{"compound": "PNO", "space_group": "No. 9", "method": "rVV10", "average volume per atom [A^3/atom]": 13}
{"compound": "Ba6Sn2PbGe3", "space_group": "No. 5", "method": "PET-OMat-S (machine-learned potential)", "average volume per atom [A^3/atom]": 38}
{"compound": "BaCdAl", "space_group": "No. 139", "method": "r2SCAN meta-GGA", "average volume per atom [A^3/atom]": 31}
{"compound": "MgGaPd2", "space_group": "No. 225", "method": "SevenNet-0 (machine-learned potential)", "average volume per atom [A^3/atom]": 15}
{"compound": "TiZr2Al", "space_group": "I4/mmm", "method": "TM", "average volume per atom [A^3/atom]": 19}
{"compound": "Ni8Al3C", "space_group": "P422", "method": "PET-OMat-S (machine-learned potential)", "average volume per atom [A^3/atom]": 11}
{"compound": "CdZn3Se3Te", "space_group": "No. 8", "method": "MACE-MPA-0 (machine-learned potential)", "average volume per atom [A^3/atom]": 27}
{"compound": "SnZnS2", "space_group": "No. 186", "method": "r2SCAN+rVV10", "average volume per atom [A^3/atom]": 23}